1. dried amorphous SiO2 with strained, exposed Si sites and 1.4 free OH/nm², band of the bend of OH bonded to Si (mixed with the motion of the slab's own bonds; the higher in wavenumber of 2 such; one mode per cell), 1.5 nm² cell: r2SCAN+rVV10 (remark: not checked against measurements; one small patch, and a learned potential made the glass) integrated IR absorption intensity per cell, polarised along the surface normal 89 km/mol